DFT results

tetragonal MnIr(112) grown on fcc copper(100), lattice match 2
functional: r2SCAN+rVV10
interfacial work of separation: 3.76 J m⁻²
shortest distance across the interface: 2.48 angstrom
ΔΦ (MnIr relative to Cu): -0.152 eV

face-centered cubic aluminum(111) grown on rhombohedral Bi₃Se₄(0001)
functional: r2SCAN+rVV10
interfacial work of separation: 0.890 J m⁻²
shortest distance across the interface: 2.48 angstrom
ΔΦ (Al relative to Bi₃Se₄): -0.552 eV

WSe2 on HfNBr
functional: r2SCAN+rVV10 with HSE06 band edges
conduction band offset of WSe₂ with respect to HfNBr: 0.517 eV

rhombohedral Ge₄As₂Te₇(0001) grown on scheelite hafnium germanate (001)
functional: r2SCAN+rVV10
interfacial work of separation: 0.336 J m⁻²
shortest distance across the interface: 3.28 angstrom
interface dipole Δ: -0.250 eV

magnesium(101̄0) contact to 1L-MoS₂
functional: r2SCAN+rVV10 with HSE06 band edges
remark: this method failed a lab check: a barrier's change between two contacts, against spectra
electron barrier height: 0.363 eV
hole barrier height: 1.72 eV

cubic TiW(110) [bcc (110)] grown on tetragonal CdZnTe₂(100) [zincblende (110)], lattice match 4
functional: r2SCAN+rVV10
remark: this method failed a lab check: work of separation
interfacial work of separation: 1.99 J m⁻²

P63/mmc NiSb(0001) on Pn-3m Cu2O(111)
functional: r2SCAN+rVV10 with HSE06 band edges
remark: this method failed a lab check: a barrier's change between two metals on one substrate
electron barrier height: 0.947 eV
hole barrier height: 1.01 eV

rhombohedral bismuth(0001) on top of trigonal SrMg₂As₂(0001)
functional: r2SCAN+rVV10 with HSE06 band edges
remark: this method failed a lab check: a barrier's change between two metals on one substrate
electron barrier height: 1.53 eV
hole barrier height: 0.327 eV

hexagonal palladium monotelluride (101̄0) grown on orthorhombic Ba₂ZnSb₂(010)
functional: r2SCAN+rVV10
remark: this method failed a lab check: work of separation
interfacial work of separation: 0.815 J m⁻²

vacancy-ordered double perovskite cesium zirconium chloride (111) grown on cubic zirconia(111)
functional: r2SCAN+rVV10
interfacial work of separation: 0.365 J m⁻²
shortest distance across the interface: 3.27 angstrom
interface dipole Δ: -0.736 eV

Pm-3m FeRh(110) on Pca21 HfO2(110)
functional: r2SCAN+rVV10 with HSE06 band edges
remark: this method failed a lab check: a barrier's change between two metals on one substrate
electron barrier height: 2.41 eV
hole barrier height: 3.63 eV

orthorhombic Pt₂Ge₃(100) grown on face-centered cubic gold(110), lattice match 2
functional: r2SCAN+rVV10
interfacial work of separation: 2.39 J m⁻²
shortest distance across the interface: 2.50 angstrom
ΔΦ (Pt₂Ge₃ relative to Au): -0.334 eV

3C-Ag(111) grown on tetragonal barium trisulfide (001), lattice match 3
functional: r2SCAN+rVV10
remark: this method failed a lab check: work of separation
interfacial work of separation: 0.938 J m⁻²

NaCl-type gadolinium antimonide (100) grown on rhombohedral magnesium cyanamide (011̄2), lattice match 2
functional: r2SCAN+rVV10
remark: this method failed a lab check: work of separation
interfacial work of separation: 0.520 J m⁻²

cubic indium phosphide (111)A with a trigonal CaCd₂P₂(0001) overlayer, lattice match 2
functional: r2SCAN+rVV10 with HSE06 band edges
valence band offset of CaCd₂P₂ with respect to InP: -0.0405 eV
conduction band offset of CaCd₂P₂ with respect to InP: 0.196 eV

Ni(111) on SnO2(110) (rutile structure)
functional: r2SCAN+rVV10
remark: this method failed a lab check: a work of adhesion's change between two substrates
interfacial work of separation: 1.86 J m⁻²
W_adh (upper limit 2 × metal surface energy): 1.86 J m⁻²
contact angle: 104 degrees

interface between tantalum nitride and gallium arsenide (100)
functional: r2SCAN with HSE06 band edges
remark: this method failed a lab check: a barrier's change between two contacts on one III–V crystal; this method failed a lab check: a barrier's change between two nitrides or other such compounds on Si or Ge
electron barrier height: 0.795 eV
hole barrier height: 0.430 eV

body-centered cubic lithium(110) grown on rhombohedral PtTe(0001), lattice match 2
functional: r2SCAN+rVV10
interfacial work of separation: 1.42 J m⁻²
shortest distance across the interface: 2.59 angstrom
ΔΦ (Li relative to PtTe): -1.47 eV

Al₂Nb₅C₃ in #166
functional: r2SCAN meta-GGA
D_calc: 6.63 g/cm³
decomposition energy ΔE_d (compound minus competing phases): 1 meV per atom
atomisation energy per atom: 6.84 eV/atom
electronic DOS g(E_F): 0.29 per eV per atom

Si₀.₅Ge₀.₄₆₈₇₅Sn₀.₀₃₁₂₅/Si₀.₂₅Ge₀.₇₅ interface grown on Si₀.₂₅Ge₀.₇₅(110)
functional: HSE06 + spin-orbit coupling
conduction band offset of Si₀.₂₅Ge₀.₇₅ with respect to Si₀.₅Ge₀.₄₆₈₇₅Sn₀.₀₃₁₂₅: 0.140 eV
valence band offset of Si₀.₅Ge₀.₄₆₈₇₅Sn₀.₀₃₁₂₅ with respect to Si₀.₂₅Ge₀.₇₅: -0.140 eV
calculated E_g(Si₀.₅Ge₀.₄₆₈₇₅Sn₀.₀₃₁₂₅): 0.943 eV
calculated E_g(Si₀.₂₅Ge₀.₇₅): 0.943 eV

tetragonal trinickel phosphide (110) on top of rhombohedral MgPSe₃(0001)
functional: r2SCAN+rVV10 with HSE06 band edges
remark: this method failed a lab check: a barrier's change between two metals on one substrate
electron barrier height: 1.04 eV
hole barrier height: 1.97 eV

lead fluoride (110)/silver(111) interface
functional: r2SCAN+rVV10
remark: this method failed a lab check: a work of adhesion's change between two substrates
interfacial work of separation: 0.470 J m⁻²
W_adh (upper limit 2 × metal surface energy): 0.469 J m⁻²
contact angle: 128 degrees

1L-yttrium oxybromide/1L-bismuth selenide
functional: r2SCAN+rVV10
binding energy between the layers: 11.4 meV Å⁻²
d_interlayer: 3.47 angstrom
interface dipole Δ: -0.0765 eV

Fddd Ag2SO4(001) on Fd-3m Si(111)
functional: r2SCAN+rVV10
shortest distance across the interface: 1.74 angstrom